First-principles data

crystal  symmetry  system  theory  remark  result
Ag3NO3Se  R3c  +1.5% uniaxial strain along [1-100], other dimensions held  DFT-r2SCAN  doubtful  hole effective mass (harmonic mean over directions) 1.510 m0
CrPt4Zn  #123  -  SOGGA11  not the ground state  average DOS within approximately ±0.2 eV of the Fermi level 0.745 states/eV per atom; spin polarization around the Fermi energy 6.12 %; highest spin magnetic moment among all atomic sites 0.365 μB